* Yb2Ni12P7 (P-6, No. 174): r²SCANh magnetization M 0.10 μ_B/atom
* Magnéli phase Ti4O7: DFT (r2SCAN) magnetization M 0.18 μ_B/atom
* Mn2SiO4 (Pnma): DFT (r2SCAN) (remark: in its own antiferromagnetic order) magnetization M 0.00 μ_B/atom
* ZrCl3 (P63/mcm, No. 193): optB88-vdW magnetization M 0.00 μ_B/atom